Calculated properties

formula	symmetry	case	theory	remark	result
PtAu5	C2/m	(11-2) surface	r²SCAN	-	ΔE_OH* (r2SCAN) 0.87 eV; ΔE_OOH* (r2SCAN) 4.06 eV; ΔE_ad(OH) − ΔE_ad(OOH) from DFT with r²SCAN -3.187 eV
LaMo6Se8	R-3	(10-11)-oriented surface, slab: large	r²SCAN	-	ΔE_OH* (r2SCAN) -1.142 eV
RuIr2Si2	P-3m1	(01-11)-oriented surface	r²SCAN	-	ΔE_OH* (r2SCAN) -1.20 eV
PrAgAs2	Pnma	(411)-oriented surface, slab: large	r²SCAN	-	ΔE_OH* (r2SCAN) -0.56 eV
Ta2Si	I4/mcm	(001) surface, slab: large	r²SCAN	-	ΔE_OH* (r2SCAN) -2.413 eV
Ta3GaC	Cmcm	(010)-oriented surface, slab: large	r²SCAN	-	ΔE_OH* (r2SCAN) -1.586 eV
Ag2Te2Se	R-3m	-	r²SCAN	-	ΔE_OH* (r2SCAN) 0.79 eV; ΔE_OOH* (r2SCAN) 4.17 eV; ΔE_ad(OH) − ΔE_ad(OOH) from DFT with r²SCAN -3.373 eV
spinel LiTi2O4	Fd-3m	(100) surface, slab: large	r²SCAN	-	ΔE_OH* (r2SCAN) -1.50 eV
δ-titanium nitride	-	(100)-oriented surface	r²SCAN	-	ΔE_OH* (r2SCAN) -0.92 eV
Au2TlBi4	P4_2/mnm	(100)-oriented surface	r²SCAN	-	ΔE_OH* (r2SCAN) 0.33 eV; ΔE_OOH* (r2SCAN) 3.70 eV; ΔE_ad(OH) − ΔE_ad(OOH) from DFT with r²SCAN -3.371 eV
cubic Laves phase CuBe2	-	(110)-oriented surface, slab: large	r²SCAN	-	ΔE_OH* (r2SCAN) -1.72 eV; ΔE_OOH* (r2SCAN) 2.03 eV; ΔE_ad(OH) − ΔE_ad(OOH) from DFT with r²SCAN -3.744 eV
Ni3Zn22	C2/m	-	r²SCAN	-	ΔE_OH* (r2SCAN) -0.59 eV; E_ads(Cl) from r2SCAN -1.27 eV; difference in adsorption energy (Cl minus OH) at the r2SCAN level -0.679 eV
Na4RuO4	I4/m	(001) surface	r²SCAN	-	ΔE_OH* (r2SCAN) -0.46 eV
Ti6N	P-31m	(2-1-11) surface	r²SCAN	-	ΔE_OH* (r2SCAN) -3.06 eV; E_ads(Cl) from r2SCAN -3.17 eV; difference in adsorption energy (Cl minus OH) at the r2SCAN level -0.106 eV
YTa2N4	Pnma	slab: large	r²SCAN	−2.27 eV on another face	ΔE_OH* (r2SCAN) -2.976 eV
Cu4O3	I41/amd	(112) surface	r²SCAN	-	ΔE_OH* (r2SCAN) -0.23 eV; ΔE_OOH* (r2SCAN) 3.12 eV; ΔE_ad(OH) − ΔE_ad(OOH) from DFT with r²SCAN -3.353 eV
Ti2FeSi2	C2/m	(20-1) surface	r²SCAN	-	ΔE_OH* (r2SCAN) -1.41 eV; E_ads(Cl) from r2SCAN -2.01 eV; difference in adsorption energy (Cl minus OH) at the r2SCAN level -0.602 eV
CaPd4Au3	Pmma	-	r²SCAN	−0.42 eV and −0.96 eV on other faces	ΔE_OH* (r2SCAN) -0.73 eV
orthorhombic lanthanum vanadite	-	(121)-oriented surface	r²SCAN	-	ΔE_OH* (r2SCAN) -1.57 eV; ΔE_OOH* (r2SCAN) 1.98 eV; ΔE_ad(OH) − ΔE_ad(OOH) from DFT with r²SCAN -3.555 eV
copper disulfide	Pa-3	(100)-oriented surface	r²SCAN	-	ΔE_OH* (r2SCAN) 1.03 eV; ΔE_OOH* (r2SCAN) 4.39 eV; ΔE_ad(OH) − ΔE_ad(OOH) from DFT with r²SCAN -3.358 eV
NaMg3Al8	P3m1	(0001)-oriented surface	r²SCAN	-	ΔE_OH* (r2SCAN) -1.55 eV; E_ads(Cl) from r2SCAN -1.91 eV; difference in adsorption energy (Cl minus OH) at the r2SCAN level -0.359 eV
Al8Si	I4/mmm	(301)-oriented surface, slab: large	r²SCAN	-	ΔE_OH* (r2SCAN) -1.09 eV
Pt2Cu5Ge	Pbam	-	r²SCAN	-	ΔE_OH* (r2SCAN) -0.27 eV; E_ads(Cl) from r2SCAN -1.22 eV; difference in adsorption energy (Cl minus OH) at the r2SCAN level -0.946 eV
Ag3CdIn	P21/m	(010) surface	r²SCAN	-	ΔE_OH* (r2SCAN) 0.07 eV
Ti3MnCo4	R-3m	(11-20)-oriented surface	r²SCAN	-	ΔE_OH* (r2SCAN) -2.17 eV; E_ads(Cl) from r2SCAN -2.50 eV; difference in adsorption energy (Cl minus OH) at the r2SCAN level -0.33 eV
CaPd3Au2	P6/mmm	-	r²SCAN	−0.72 eV and −1.29 eV on other faces	ΔE_OH* (r2SCAN) -1.03 eV
Nb2Te2Se	C2/m	(100)-oriented surface	r²SCAN	-	ΔE_OH* (r2SCAN) -0.14 eV; ΔE_OOH* (r2SCAN) 3.23 eV; ΔE_ad(OH) − ΔE_ad(OOH) from DFT with r²SCAN -3.371 eV
K4OsO4	C2/m	(20-1) surface	r²SCAN	-	ΔE_OH* (r2SCAN) -0.43 eV; ΔE_OOH* (r2SCAN) 2.58 eV; ΔE_ad(OH) − ΔE_ad(OOH) from DFT with r²SCAN -3.009 eV
AgAuTe4	P2/c	(010)-oriented surface, slab: large	r²SCAN	-	ΔE_OH* (r2SCAN) 1.18 eV; ΔE_OOH* (r2SCAN) 4.57 eV; ΔE_ad(OH) − ΔE_ad(OOH) from DFT with r²SCAN -3.398 eV
Lu2Ni2Hg	Cmmm	(010)-oriented surface	r²SCAN	-	ΔE_OH* (r2SCAN) -1.97 eV; E_ads(Cl) from r2SCAN -2.65 eV; difference in adsorption energy (Cl minus OH) at the r2SCAN level -0.679 eV
ε-dititanium nitride	P4_2/mnm	(111)-oriented surface, slab: large	r²SCAN	-	ΔE_OH* (r2SCAN) -2.866 eV
VMnCo4Si2	R-3m	(01-18) surface	r²SCAN	-	ΔE_OH* (r2SCAN) -1.11 eV; E_ads(Cl) from r2SCAN -2.07 eV; difference in adsorption energy (Cl minus OH) at the r2SCAN level -0.962 eV